Calculated properties

Crystal; Case; Theory; Remark; Result
mono-H-terminated Si(100)-(2×1) (one H bonded to each dimer atom); "etch step H2O2(g) → H2O (near the surface, with no covalent bond to it) + O (on the site's own Ge and its neighbour Si), with the surface's Ge-Si (the named bond) parted (the first reaction of H2O2 near the Ge-Si dimer bond of (*Si)2(*SiH)GeH; Ge in place of the reacting Si atom), surface area of 1.18 nm² per cell"; transition-state theory on rev-vdW-DF2//r2SCAN+rVV10; "r2SCAN+rVV10 missed its lab check on barriers; another bond may react more easily"; "log10 of the reaction rate per free site (s⁻¹) from the gas at 1 Torr and 25 °C -3.8; log10 of the reaction rate per free site (s⁻¹) from the gas at 1 Torr and 250 °C -1.1; log10 of the reaction rate per free site (s⁻¹) from the gas at 1 Torr and 600 °C 0.5; log10 k_ads→TS (s⁻¹) at 25 °C, adsorbed state as reactant 3.1; log10 k_ads→TS (s⁻¹) at 250 °C, adsorbed state as reactant 6.8"
hydroxylated (101) face of α-cristobalite (SiO₂) bearing 4.9 Q³ silanols per nm²; etch step (*O)3SiF + CF2(g) → (*O)2SiF-CF2-*O (CF2 inserting into the Si-O back bond), simulation cell of 1.63 nm²; transition-state theory on r2SCAN+rVV10; this method missed its lab check on barriers; "log10 of the reaction rate per free site in s⁻¹ from the gas phase at 1 Torr and 25 °C -5.2; log10 of the reaction rate per free site in s⁻¹ from the gas phase at 1 Torr and 250 °C -2.6; log10 of the reaction rate per free site in s⁻¹ from the gas phase at 1 Torr and 600 °C -1.1; log10 of the elementary-step rate constant in s⁻¹ from the adsorbed state at T = 25 °C -0.8; log10 of the elementary-step rate constant in s⁻¹ from the adsorbed state at T = 250 °C 4.3; log10 of the elementary-step rate constant in s⁻¹ from the adsorbed state at T = 600 °C 7.0"